Task: estimate the WC result for CsK$_4$H$_5$ (No. 12).
Answer: orientationally averaged effective hole mass (harmonic average) 1.498 m_e

Task: estimate the r²SCAN+D3(BJ) result for AlGa$_2$S$_3$ (No. 8).
Answer: orientationally averaged effective hole mass (harmonic average) 0.997 m_e and ΔE$_{mix}$ vs. C2/m GaS and C2/m AlS -12.57 meV atom⁻¹

Task: estimate the r2SCAN result for Sn$_2$GeN$_4$ (No. 74).
Answer: orientationally averaged effective hole mass (harmonic average) 0.848 m_e, VRH shear modulus G 116.0 GPa, polycrystalline Young's modulus (Hill) 291.4 GPa, ν$_{VRH}$ 0.256, estimated Vickers hardness (empirical correlation) 17.51 GPa and longitudinal sound velocity v$_l$ (polycrystalline) 7.034 km s⁻¹

Q: What does r2SCAN give for Cu$_4$Al$_2$InGaO$_8$ (No. 12)?
A: The orientationally averaged effective hole mass (harmonic average) is 1.081 m_e and the ΔE$_{mix}$ vs. P2/m Cu$_2$AlGaO$_4$ and P2/m Cu$_2$AlInO$_4$ is 15.43 meV atom⁻¹.

Task: estimate the HSE06 result for Al$_4$SnGeTe$_2$ (No. 82).
Answer: orientationally averaged effective hole mass (harmonic average) 0.224 m_e and ΔE$_{mix}$ vs. I$\bar{4}$2d Al$_2$GeTe and I$\bar{4}$2d Al$_2$SnTe 6.786 meV atom⁻¹

Task: estimate the MGGAC result for Ag$_4$Hg$_2$SeSI$_4$ (No. 8).
Answer: orientationally averaged effective hole mass (harmonic average) 2.408 m_e

Task: estimate the PBEsol result for Ag$_2$BiSbF$_8$ (No. 139) (remark: doubtful).
Answer: orientationally averaged effective hole mass (harmonic average) 4.973 m_e

Task: estimate the WC result for CsKPdH$_6$ (No. 216) (remark: doubtful).
Answer: orientationally averaged effective hole mass (harmonic average) 2.060 m_e

Q: What does PBEsol give for Ba$_2$SrB$_2$O$_6$ (No. 12) (remark: doubtful)?
A: The orientationally averaged effective hole mass (harmonic average) is 1.771 m_e.

Q: What does r²SCAN+D3(BJ) give for HfZr$_2$S$_5$Te (No. 1)?
A: The orientationally averaged effective hole mass (harmonic average) is 0.470 m_e and the ΔE$_{mix}$ vs. R3 Hf$_3$S$_5$Te and R3 Zr$_3$S$_5$Te is 0.342 meV atom⁻¹.

Q: What does r2SCAN give for In$_4$Al$_2$P$_3$SbAs$_2$ (No. 146)?
A: The orientationally averaged effective hole mass (harmonic average) is 0.192 m_e and the ΔE$_{mix}$ vs. R3 In$_4$Al$_2$P$_3$As$_3$ and R3 In$_4$Al$_2$P$_3$Sb$_3$ is 6.701 meV atom⁻¹.

Task: estimate the HSEsol result for Tl$_2$ReBr$_6$ (No. 12) (remark: not the ground state).
Answer: orientationally averaged effective hole mass (harmonic average) 1.290 m_e and maximum atom-resolved spin moment 2.198 Bohr magnetons

Q: What does PBEsol give for Cd$_3$Zn$_2$SSe$_4$ (No. 160)?
A: The orientationally averaged effective hole mass (harmonic average) is 0.244 m_e.

Task: estimate the r2SCAN result for Al$_2$V$_2$O$_7$ (No. 15).
Answer: orientationally averaged effective hole mass (harmonic average) 2.503 m_e and maximum atom-resolved spin moment 0.830 Bohr magnetons

Task: estimate the r²SCAN+D3(BJ) result for HfSnS4 (C2/c).
Answer: orientationally averaged effective hole mass (harmonic average) 0.803 m_e

Q: What does PBEsol give for KSn2Se2S2 (P1)?
A: The orientationally averaged effective hole mass (harmonic average) is 2.010 m_e and the ΔE$_{mix}$ vs. Cm KSn$_2$Se$_4$ and Cm KSn$_2$S$_4$ is 3.157 meV atom⁻¹.

Task: estimate the PBEsol result for Al$_5$InPAs$_5$ (No. 146).
Answer: orientationally averaged effective hole mass (harmonic average) 0.267 m_e and ΔE$_{mix}$ vs. R3 In$_6$PAs$_5$ and R3 Al$_6$PAs$_5$ 4.877 meV atom⁻¹

Q: What does LDA give for a two-dimensional crystal of TaO$_2$I (No. 63) (N = 2 layers)?
A: The orientationally averaged effective hole mass (harmonic average) is 0.590 m_e.

Task: estimate the vdW-DF-cx result for Zn$_6$S$_2$Te$_3$Se (No. 1).
Answer: orientationally averaged effective hole mass (harmonic average) 0.268 m_e

Task: estimate the LDA result for Zn3Cd5SeTe7 (Pmm2).
Answer: orientationally averaged effective hole mass (harmonic average) 0.132 m_e

Q: What does r²SCAN+rVV10 give for a two-dimensional crystal of CaSn$_2$S$_5$ (No. 59) (N = 2 layers)?
A: The orientationally averaged effective hole mass (harmonic average) is 0.697 m_e.

Q: What does r2SCAN give for K$_2$BaCd$_2$Te$_4$ (No. 12) (remark: doubtful)?
A: The orientationally averaged effective hole mass (harmonic average) is 0.689 m_e.

Task: estimate the HLE16 result for RbAgH2Br4 (I222) (remark: doubtful).
Answer: orientationally averaged effective hole mass (harmonic average) 2.806 m_e

Task: estimate the PBEsol result for NbVO$_5$ (No. 2).
Answer: orientationally averaged effective hole mass (harmonic average) 2.741 m_e and ΔE$_{mix}$ vs. C2/c Nb$_2$O$_5$ and C2/c V$_2$O$_5$ 10.92 meV atom⁻¹

Q: What does r²SCAN+D3(BJ) give for HfZr$_2$S$_3$Se$_3$ (No. 146)?
A: The orientationally averaged effective hole mass (harmonic average) is 0.347 m_e.

Q: What does PBEsol give for ZnHf$_2$O$_5$ (No. 63) (remark: doubtful)?
A: The orientationally averaged effective hole mass (harmonic average) is 2.710 m_e.

Q: What does PBEsol give for Cu$_2$In$_2$SiGeSe$_8$ (No. 5)?
A: The orientationally averaged effective hole mass (harmonic average) is 0.269 m_e and the ΔE$_{mix}$ vs. I$\bar{4}$ CuInSiSe$_4$ and I$\bar{4}$ CuInGeSe$_4$ is 0.561 meV atom⁻¹.

Task: estimate the WC result for MgHgGa$_2$Al$_2$S$_6$Se$_2$ (No. 1) (remark: doubtful).
Answer: orientationally averaged effective hole mass (harmonic average) 0.529 m_e

Q: What does r2SCAN give for gamma-Sr$_2$GeSe$_4$ (remark: doubtful)?
A: The orientationally averaged effective hole mass (harmonic average) is 1.457 m_e.

Q: What does MS2 give for HgTlInPbBr4 (Cm)?
A: The orientationally averaged effective hole mass (harmonic average) is 0.617 m_e.

Task: estimate the GLLB-SC result for a sheet of Hf2S3Se (Pm) (1 layer).
Answer: orientationally averaged effective hole mass (harmonic average) 0.265 m_e

Task: estimate the rev-vdW-DF2 result for a two-dimensional crystal of WMoS$_3$Se (No. 6) (N = 2 layers).
Answer: orientationally averaged effective hole mass (harmonic average) 1.148 m_e